1. As2OS2 [P1], V_O× defect (site 2 of 2), 30-atom supercell: r2SCAN+D3(BJ) average nearest-neighbor outward relaxation at the defect site -0.243 Å, maximum change in position of a host atom 0.595 Å
2. GaAl5 [P-6m2], (11-20) slab, 4.3 Å thin film: PET-OMAD-S (machine-learned potential) surface energy σ 1.02 J/m²